First-principles data

ThOCN2 (No. 12) | DFT-r2SCAN | E_form -1.74 eV atom⁻¹